Bis(ethylcyclopentadienyl)ruthenium adsorbed on a full inhibitor layer of (dimethylamino)trimethylsilane (bound by SiMe3(NMe2) + H* → SiC3H9* + C2H7N; 2.8 per nm²), less one molecule per cell, on amorphous SiO2 with 4.1 OH per nm² (1.45 nm² cell, gas at 10 Pa) was studied in transition-state theory on rev-vdW-DF2//r²SCAN+rVV10 (remark: not checked against measurements; one patch of a glass that a learned potential made; the slab has a lower form; with estimated vibrations), where its log10(equilibrium coverage) of the molecularly adsorbed species at 250 °C, as a fraction of sites and with reactions neglected equals -8.6. Within transition-state theory on optB88-vdW//r²SCAN+rVV10, (2,4-dimethylpentadienyl)(ethylcyclopentadienyl)ruthenium adsorbed on a full inhibitor layer of butanal (bound by butanal → C4H8O*; 0.9 per nm²) on non-crystalline Si3N4 with 4.3 surface NH2 and 4.3 surface NH per square nanometer (1.16 nm² cell, gas at 10 Pa) (remark: not checked against measurements; crowded by its periodic images; one patch of a glass that a learned potential made; the slab has a lower form; with estimated vibrations) is found to have a log10(equilibrium coverage) of the molecularly adsorbed species at 250 °C, as a fraction of sites and with reactions neglected of -3.4. MoO2Cl2 adsorbed on a full inhibitor layer of isopropanol (bound by iPrOH + OH* → C3H7O* + H2O; 3.6 per nm²), less one molecule per cell, on amorphous Al2O3 with 7.2 OH/nm² (1.11 nm² cell, gas at 10 Pa) was studied in transition-state theory on rev-vdW-DF2//r²SCAN+rVV10 (remark: not checked against measurements; one patch of a glass that a learned potential made; the slab has a lower form; with estimated vibrations), where its log10(equilibrium coverage) of the molecularly adsorbed species at 400 °C, as a fraction of sites and with reactions neglected equals -6.2. Tricarbonyl(cycloheptatriene)molybdenum adsorbed on a full inhibitor layer of 3-hexyne (bound by hexyne → C6H9* + ½ H2; 3.3 per nm²), less one molecule per cell, on clean molybdenum (110) surface (1.54 nm² cell, gas at 10 Pa) was studied in transition-state theory on rev-vdW-DF2//r²SCAN+rVV10 (remark: not checked against measurements; with estimated vibrations), where its log10(equilibrium coverage) of the molecularly adsorbed species at 250 °C, as a fraction of sites and with reactions neglected equals -11.5.